Simulation summary

Crystal	Space group	Method	Result
gamma-Ba4Ta2O9	P63/m	G0W0 with the Bethe-Salpeter equation (from r2SCAN)	calculated optical band gap (G0W0-BSE) 5.11 eV; lowest direct excitonic transition energy from G₀W₀ and the Bethe–Salpeter equation 5.15 eV; calculated excitonic binding energy entering the optical bandgap 0.98 eV
Cu24Ta7PSe32	P-43m	r2SCANh	calculated band gap in the presence of spin-orbit coupling 1.93 eV; mass per unit volume 5.95 g/cm^3; energy above the lowest-energy combination of other phases 18 meV atom⁻¹
langbeinite-type Rb2Ca2(SO4)3	-	r2SCAN	magnetic moment 0.00 Bohr magnetons per atom
Ni2HfSi	Pnma	r2SCAN	modulus of rigidity (G) 86 GPa; Young's modulus E 226 GPa